[r2SCAN+rVV10] α′-Ga₂S₃(010) slab (Cc): E_vac − E_VBM (semilocal DFT) = 6.22 eV, semilocal electron affinity χ = E_vac − E_C = 3.88 eV
[DFT (r2SCAN)] fcc Pb(201̄) slab: work function φ = 3.6 eV; vs experiment: Pb (Fm-3m): work function = 4.14 eV (photoelectric)
[r2SCAN+rVV10] rock-salt LaSb (Fm-3m): density = 6.21 g/cm^3, atomisation energy per atom = 5.03 eV/atom, DOS(E_F) = 0.07 per eV per atom; vs experiment: cohesive energy = 913 kJ/mol (heats of formation)
[DD-r2SCANH with spin-orbit coupling] Li₂OHI (Pnma): computed energy band gap = 6.9 eV
[PBEsol+DMFT at 600 K with a fixed double counting, paramagnetic] RhV (Cmmm), double counting: fixed, kelvin: 600: DMFT bandgap E_g in the PM phase = 0.0 eV, DMFT mass renormalization = 1.4, electronic specific heat coefficient γ per formula unit from dynamical mean-field theory = 6.2 mJ/(mol K²), DMFT long-time local moment along one axis in the paramagnetic state, maximum over sites = 0.4 μ_B, maximum root-mean-square z component of the instantaneous local moment in DMFT = 1.90 μ_B
[hybrid DFT (HSE06)] PbSb₂O₆ (P3̄1m): computed minimum direct band gap = 3.75 eV
[r2SCAN+rVV10] K2LiAlCl6 (P-3m1): formation energy = -2.1 eV/atom
[r2SCAN+rVV10] H-LaBO3 (P21/m), (111) surface: surface energy γ = 1.0 J m-2